Simulation summary

Formula & Space group & Case & Method & Result \\
\hline
La8As4PSe3 & R-3m & - & DFT (PBEsol) & density of states within about 0.4 eV of the Fermi level 0.346 states/eV per atom \\
Fe$_{2}$AlGe & Fm$\bar{3}$m, cubic & substitutional cobalt on the iron site, 1 in 16 & DFT (PBEsol) & density of states within about 0.4 eV of the Fermi level 0.825 states/eV per atom; largest spin moment on one atom 0.000 μB \\
Sr$_{2}$MgIr$_{4}$Sb$_{3}$ & P$\bar{4}$m2, tetragonal & - & MS-PBEl & density of states within about 0.4 eV of the Fermi level 0.516 states/eV per atom \\
Ti2CrZn & P4/mmm & - & r2SCAN meta-GGA & density of states within about 0.4 eV of the Fermi level 0.974 states/eV per atom \\
HfNiAl$_{5}$ & P4/mmm, tetragonal & - & r2SCAN meta-GGA & density of states within about 0.4 eV of the Fermi level 0.347 states/eV per atom \\
Zr$_{2}$V$_{3}$Ir & P6$_{3}$/mmc, hexagonal & - & r2SCAN meta-GGA & density of states within about 0.4 eV of the Fermi level 0.948 states/eV per atom \\
L10 VIr & P4/mmm, tetragonal & substitutional silver on the iridium site, 1 in 16 & vdW-DF-cx & density of states within about 0.4 eV of the Fermi level 0.994 states/eV per atom \\
Ti4GaC2Se & P-6m2 & V substituting for Ti (site 2 of 2), 1 in 16 & HSE06 hybrid DFT & density of states within about 0.4 eV of the Fermi level 0.234 states/eV per atom \\
YRu$_{2}$Zn$_{2}$C & P4/mmm, tetragonal & - & LAK & density of states within about 0.4 eV of the Fermi level 0.437 states/eV per atom \\
In$_{2}$BiTe & R$\bar{3}$m, rhombohedral & - & DFT (PBEsol) & density of states within about 0.4 eV of the Fermi level 0.409 states/eV per atom \\
Ti4AlC3 & P63/mmc & Hf substituting for Ti (3-fold site), 4.17% Hf & r2SCAN meta-GGA & density of states within about 0.4 eV of the Fermi level 0.265 states/eV per atom \\
Ta$_{3}$MoIr$_{8}$Co$_{4}$ & Cm, monoclinic & - & r2SCAN meta-GGA & density of states within about 0.4 eV of the Fermi level 0.580 states/eV per atom; energy of mixing from TaIr2Co and MoIr2Co in the Ama2 structure -5.500 meV/atom \\
MoRu$_{4}$Ni$_{3}$ & Pmm2, orthorhombic & - & DFT (PBEsol) & density of states within about 0.4 eV of the Fermi level 1.175 states/eV per atom \\
Ta4Al2CN & P-3m1 & neutral O interstitial, 32-atom cell & HISS+SOC & density of states within about 0.4 eV of the Fermi level 0.236 states/eV per atom \\
Mg3Zr4 & I4/mmm & - & r2SCAN meta-GGA & density of states within about 0.4 eV of the Fermi level 0.718 states/eV per atom \\
Mg2Rh3Ge2 & R-3m & neutral Mg-on-Ge antisite, 28-atom cell & HSE06 hybrid DFT & density of states within about 0.4 eV of the Fermi level 0.344 states/eV per atom \\